crystal & space group & system & theory & VBM depth below vacuum [eV] & experimental value \\
\hline
(010) monoclinic Be$_{3}$ZnSTeSe$_{2}$ surface & #8 & 3.8 Å slab & PBE & 5.54 & - \\
Hf$_{2}$ZrS$_{5}$Te & - & free-standing 2D crystal & PBE & 5.16 & - \\
ZrPt$_{2}$Se$_{2}$S$_{4}$ & - & free-standing 2D crystal & r²SCAN & 6.19 & - \\
TeS3 & Im-3m & (111) surface, 9.6 Å film & RPBE & 5.49 & - \\
Sn2S3Se & - & sheet & PBE & 6.22 & - \\
(010) orthorhombic In$_{2}$AlN$_{3}$ surface & #44 & 5.1 Å slab & revTPSS & 4.62 & - \\
Mg2ZnO3 & Immm & (010) surface, 4.2 Å film & PBEsol & 5.06 & - \\
(11$\bar{2}$0) wurtzite CdTe surface & #186 & 11.7 Å slab & PBE & 5.37 & CdTe (phase not stated): ionisation energy = 5.78 eV (p-type, quoted as hole affinity) \\